Formula	System	Theory	Remark	¹⁷O quadrupolar coupling constant C_Q [MHz]
amorphous In-Ga-Zn oxide (In:Ga:Zn = 2:2:1)	O atom (bonded to 3 In and 1 Ga; 3.23 Å from the defect) at interstitial H (charge -1; as a hydroxyl; nearest metals In at 2.6 Å, In at 2.8 Å, In at 2.9 Å, Ga at 3.0 Å and In at 3.1 Å)	HSE06 on r2SCAN geometries	such values missed their lab check; a learned potential made the glass; the structure isn't a minimum in HSE06; metals trap two of the electrons, and in HSE06 such forms are almost never as stable as charge +1; includes a lasting rearrangement of the glass	3.41